r2SCAN run on amorphous InGaZnO4 (cooled at 270 K/ps), O atom (bonded to 3 Ga; 2.85 Å from the defect) at an O vacancy (charge 0; the missing O was bonded to 1 In, 1 Ga and 2 Zn; nearest metals Ga at 1.7 Å, In at 1.8 Å, Zn at 2.5 Å, Zn at 2.6 Å and Ga at 3.4 Å) (remark: not checked against measurements; a learned potential made the glass; with the core hole its sign may differ) finished: initial-state O 1s binding-energy shift (relative to its element's mean in the defect-free film) = 0.62 eV, initial-state O 1s binding-energy shift (relative to the same atom without the defect) = -0.13 eV